1. LiIn3Sb2Te2 (P-4m2): SCAN+rVV10 volume per atom 33 Å³ per atom